Calculated properties

r2SCAN+rVV10 gives K3YTh2S6 (C2/m) a nearest-neighbour Y–S distance of 2.80 angstrom, a nearest-neighbour Th–S distance of 2.84 angstrom and a nearest-neighbour K–S distance of 3.14 angstrom. r2SCAN gives EuCu4Al8 (I4/mmm) a shortest Cu–Cu distance of 2.55 angstrom, a nearest-neighbour Cu–Al distance of 2.56 angstrom, a shortest Al–Al distance of 2.67 angstrom and a nearest-neighbour Eu–Al distance of 3.06 angstrom. r2SCAN predicts that MnNiRuAl (F-43m) has a nearest-neighbour Mn–Ni distance of 2.54 angstrom, a nearest-neighbour Mn–Ru distance of 2.54 angstrom and a nearest-neighbour Ni–Al distance of 2.54 angstrom. r2SCAN+U predicts that Cs2TlUCl8 (P2/m) has a nearest-neighbour U–Cl distance of 2.53 angstrom, a nearest-neighbour Tl–Cl distance of 3.08 angstrom and a nearest-neighbour Cs–Cl distance of 3.26 angstrom. r2SCAN+U+rVV10 predicts that CH7ClCuN2O6 (Pnma) has a nearest-neighbour N–H distance of 1.02 angstrom, a nearest-neighbour C–H distance of 1.10 angstrom, a nearest-neighbour C–O distance of 1.26 angstrom, a nearest-neighbour O–Cl distance of 1.44 angstrom and a nearest-neighbour Cu–N distance of 1.97 angstrom. r2SCAN predicts that NbPd6Ag (P4/mmm) has a nearest-neighbour Nb–Pd distance of 2.74 angstrom, a shortest Pd–Pd distance of 2.74 angstrom and a nearest-neighbour Pd–Ag distance of 2.79 angstrom. r2SCAN gives V3Mn8Ga (P3m1) a shortest Mn–Mn distance of 2.36 angstrom, a nearest-neighbour V–Mn distance of 2.67 angstrom, a nearest-neighbour Mn–Ga distance of 2.74 angstrom and a nearest-neighbour V–Ga distance of 2.78 angstrom. r2SCAN gives Sr3In4Al2 (Cm) a shortest Al–Al distance of 2.72 angstrom, a nearest-neighbour In–Al distance of 2.80 angstrom, a nearest-neighbour Sr–In distance of 3.36 angstrom and a nearest-neighbour Sr–Al distance of 3.37 angstrom. r2SCAN+rVV10 gives PdRhTe4 (P2/m) a nearest-neighbour Rh–Te distance of 2.64 angstrom and a nearest-neighbour Pd–Te distance of 2.68 angstrom. r2SCAN+rVV10 predicts that FrCl4 (P21/c) has a shortest Cl–Cl distance of 2.10 angstrom and a nearest-neighbour Fr–Cl distance of 3.48 angstrom. r2SCAN+rVV10 predicts that K3P (potassium phosphide) (P63/mmc) has a nearest-neighbour K–P distance of 3.25 angstrom. r2SCAN gives Zr2Ga3 (Fdd2) a shortest Ga–Ga distance of 2.59 angstrom and a nearest-neighbour Zr–Ga distance of 2.83 angstrom. r2SCAN gives BaCa2Ga2 (C2/m) a shortest Ga–Ga distance of 2.66 angstrom, a nearest-neighbour Ca–Ga distance of 3.06 angstrom and a nearest-neighbour Ba–Ga distance of 3.64 angstrom. r2SCAN+rVV10 predicts that K3NbO2S2 (Fmm2) has a nearest-neighbour Nb–O distance of 1.80 angstrom, a nearest-neighbour Nb–S distance of 2.35 angstrom and a nearest-neighbour K–O distance of 2.76 angstrom. r2SCAN predicts that Sr2Ca5Sn3N2 (Cmmm) has a nearest-neighbour Ca–N distance of 2.25 angstrom, a nearest-neighbour Sr–N distance of 2.60 angstrom, a shortest Sn–Sn distance of 3.11 angstrom and a nearest-neighbour Sr–Sn distance of 3.40 angstrom. r2SCAN predicts that InTiS2 (C2/m) has a nearest-neighbour Ti–S distance of 2.43 angstrom and a nearest-neighbour In–S distance of 3.19 angstrom. r2SCAN predicts that CoNiSn4 (P4/mmm) has a nearest-neighbour Co–Sn distance of 2.66 angstrom and a nearest-neighbour Ni–Sn distance of 2.68 angstrom. r2SCAN+rVV10 gives InSbTe3 (Pnma) a nearest-neighbour In–Te distance of 2.73 angstrom and a nearest-neighbour Sb–Te distance of 2.79 angstrom. r2SCAN predicts that Li2TaNbIr2Al2 (P-4m2) has a nearest-neighbour Ir–Al distance of 2.65 angstrom, a nearest-neighbour Li–Al distance of 2.65 angstrom, a nearest-neighbour Li–Nb distance of 2.65 angstrom and a nearest-neighbour Ta–Ir distance of 2.65 angstrom. r2SCAN+rVV10 predicts that BaPd2Sb2 (P21/m) has a nearest-neighbour Pd–Sb distance of 2.68 angstrom and a nearest-neighbour Ba–Pd distance of 3.40 angstrom. r2SCAN+rVV10 gives Sr3InN (Pm-3m) a nearest-neighbour Sr–N distance of 2.63 angstrom and a nearest-neighbour Sr–In distance of 3.72 angstrom. r2SCAN+rVV10 predicts that Sr2RhN (P4/mmm) has a nearest-neighbour Rh–N distance of 1.89 angstrom and a nearest-neighbour Sr–N distance of 2.66 angstrom. r2SCAN gives Rb2Pb2Ge2O7 (P-3m1) a nearest-neighbour Ge–O distance of 1.75 angstrom, a nearest-neighbour Pb–O distance of 2.20 angstrom and a nearest-neighbour Rb–O distance of 2.99 angstrom. r2SCAN+rVV10 gives Ti2TaS6 (C2/m) a nearest-neighbour Ti–S distance of 2.39 angstrom and a nearest-neighbour Ta–S distance of 2.44 angstrom.